Calculated properties

| Formula | System | Theory | Remark | Isotropic component of the aluminum-27 hyperfine interaction [MHz] | ²⁷Al anisotropic hyperfine constant b (A∥ = a + 2b) [MHz] |
|---|---|---|---|---|---|
| aluminium nitride (AlN) | titanium-oxygen pair (Ti_Al–O_N), charge 0, spin 1, about Cs symmetry, nucleus: Al with 4 N at 1.84 to 1.90 Å, 3.16 Å from the atom with the most spin, mean of 2 alike | r2SCAN on HSE06 geometries | the isotropic part lacks core polarization | 14.1 | 0.93 |
| α-aluminum(III) oxide | carbon-carbon pair (C_Al–C_Al), charge +3, spin 1/2, about C1 symmetry, nucleus: Al with 6 O at 1.81 to 2.19 Å, 1.9 Å from the atom with the most spin | DD-PBE0 on HSE06 geometries | the isotropic part lacks core polarization | -18.5 | 1.15 |